monoclinic AsN$_{2}$S$_{3}$Sc$_{6}$ (C2/m) by r2SCAN (remark: metallic, and in good metals electrons carry most of the heat) → bulk over shear modulus 1.40, longitudinal sound speed 7.52 km/s, transverse sound speed 4.54 km/s, mean sound speed 5.02 km/s, Debye temperature 593 K, minimum lattice thermal conductivity 1.5 W/(m K)
La2YNi9 (R-3m) by r2SCAN (remark: metallic, and in good metals electrons carry most of the heat) → bulk over shear modulus 2.79, longitudinal sound speed 4.75 km/s, transverse sound speed 2.34 km/s, mean sound speed 2.63 km/s, Debye temperature 319 K, minimum lattice thermal conductivity 0.87 W/(m K)